Calculated properties

Compound; Functional; Remark; Result
a-Zr₂₀.₁Ta₁₁.₃O₆₈.₆; r²SCAN with HSE06's shift; a learned potential made the glass; "calculated Tauc gap 4.81 eV; refractive index at 633 nm 2.189"
a-Hf₁₂.₃Zr₁₁.₃Si₆Ba₅.₆O₆₄.₈; r²SCAN with HSE06's shift; a learned potential made the glass; "calculated Tauc gap 5.57 eV; refractive index at 633 nm 1.938"
amorphous Ti80Hf13Ta7 oxide; r²SCAN with HSE06's shift; a learned potential made the glass; "calculated Tauc gap 4.10 eV; refractive index at 633 nm 2.364"
a-GeTeSe (atomic ratio Ge:Te:Se = 23:40:37); r²SCAN with HSE06's shift; "a learned potential made the glass; this method failed a lab check: Tauc gap, between like materials"; calculated Tauc gap 1.03 eV
amorphous Hf51Al27Zr17Si5 oxynitride with 21% N; r²SCAN with HSE06's shift; a learned potential made the glass; "calculated Tauc gap 4.03 eV; refractive index at 633 nm 2.169"
a-Si₁₆.₁Mg₁₂.₂Al₁₁O₆₀.₈; r²SCAN with HSE06's shift; a learned potential made the glass; "calculated Tauc gap 5.87 eV; refractive index at 633 nm 1.584"
a-GeAsSeS (atomic ratio Ge:As:Se:S = 27:27:20:26); r²SCAN with HSE06's shift; "a learned potential made the glass; this method failed a lab check: Tauc gap, between like materials"; calculated Tauc gap 1.36 eV
amorphous Si40Al31Hf29 oxynitride with 50% N; r²SCAN with HSE06's shift; a learned potential made the glass; "calculated Tauc gap 4.06 eV; refractive index at 633 nm 2.027"
a-Si₂₂.₅Li₁₃.₅Y₄.₉O₅₉.₁; r²SCAN with HSE06's shift; a learned potential made the glass; "calculated Tauc gap 6.72 eV; refractive index at 633 nm 1.583"
a-Hf₂₂.₆Si₉.₁Al₂O₆₆.₃; r²SCAN with HSE06's shift; a learned potential made the glass; "calculated Tauc gap 5.68 eV; refractive index at 633 nm 1.929"
a-GeAsSeS (atomic ratio Ge:As:Se:S = 22:9:62:7); r²SCAN with HSE06's shift; "a learned potential made the glass; this method failed a lab check: Tauc gap, between like materials"; calculated Tauc gap 1.80 eV
a-Zr–Hf–Al–O–N (23.2 at.% Zr, 8.7 at.% Hf, 6.1 at.% Al, 40.3 at.% O and 21.7 at.% N); r²SCAN with HSE06's shift; a learned potential made the glass; "calculated Tauc gap 3.54 eV; refractive index at 633 nm 2.379"
a-Sn₂₅.₂Ga₇.₃Zr₂.₁O₆₅.₅; r²SCAN with HSE06's shift; a learned potential made the glass; "calculated Tauc gap 2.68 eV; refractive index at 633 nm 2.062"
amorphous Hf50Y39Si11 oxide; r²SCAN with HSE06's shift; a learned potential made the glass; "calculated Tauc gap 5.58 eV; refractive index at 633 nm 2.001"
amorphous Ge35As31Te34; r²SCAN with HSE06's shift; "a learned potential made the glass; this method failed a lab check: Tauc gap, between like materials"; calculated Tauc gap 0.297 eV
a-GaGeTe (atomic ratio Ga:Ge:Te = 22:36:42); r²SCAN with HSE06's shift; "a learned potential made the glass; this method failed a lab check: Tauc gap, between like materials"; calculated Tauc gap 0.714 eV
a-Ta₂₁.₆La₉.₇O₆₈.₇; r²SCAN with HSE06's shift; a learned potential made the glass; "calculated Tauc gap 4.93 eV; refractive index at 633 nm 2.054"
a-Hf–Zr–O–N (23.5 at.% Hf, 11.1 at.% Zr, 58.3 at.% O and 7.2 at.% N); r²SCAN with HSE06's shift; a learned potential made the glass; "calculated Tauc gap 3.96 eV; refractive index at 633 nm 2.225"
a-Si–Y–O–N (35 at.% Si, 3.9 at.% Y, 31.8 at.% O and 29.3 at.% N); r²SCAN with HSE06's shift; a learned potential made the glass; "calculated Tauc gap 4.95 eV; refractive index at 633 nm 1.789"
a-Zr–Hf–Y–O–N (23.2 at.% Zr, 10.6 at.% Hf, 5.5 at.% Y, 30.3 at.% O and 30.3 at.% N); r²SCAN with HSE06's shift; a learned potential made the glass; "calculated Tauc gap 3.08 eV; refractive index at 633 nm 2.553"
amorphous Ge36Sb15Se44S5; r²SCAN with HSE06's shift; "a learned potential made the glass; this method failed a lab check: Tauc gap, between like materials"; calculated Tauc gap 0.804 eV
amorphous Si33Sb20Te32Se15; r²SCAN with HSE06's shift; "a learned potential made the glass; this method failed a lab check: Tauc gap, between like materials"; calculated Tauc gap 1.07 eV
a-Al₂₆.₈Zr₈.₃Ti₂.₆O₆₂.₂; r²SCAN with HSE06's shift; a learned potential made the glass; "calculated Tauc gap 4.67 eV; refractive index at 633 nm 1.855"
a-GeSe (atomic ratio Ge:Se = 43:57); r²SCAN with HSE06's shift; "a learned potential made the glass; this method failed a lab check: Tauc gap, between like materials"; calculated Tauc gap 1.20 eV